DFT results

rutile SnO2 in P4_2/mnm, rhodium substitutional on tin, ground-state structure at each charge state q / DD-r2SCAN (remark: not checked against measurements) / lowest principal value of the elastic dipole (positive if it expands the crystal) (charge -1, Fermi level at the valence band top): -3.3 eV / middle principal value of the elastic dipole (positive if it expands the crystal) (charge -1, Fermi level at the valence band top): -2.9 eV / highest principal value of the elastic dipole (positive if it expands the crystal) (charge -1, Fermi level at the valence band top): -1.5 eV
second intermediate (IM2) in Si-N bond cleavage by HF(aq) in silicon nitride modeled as the cluster SiF3-NHSiF3, 3 further explicit waters, etchant at 1 mol/L, associative path; at this point: adduct / B3LYP-D4/C-PCM / Si-N distance (bond to the leaving group): 1.793 Å / Si-O distance (new bond): 1.996 Å / angle between the new bond and the bond to the leaving group: 88 degrees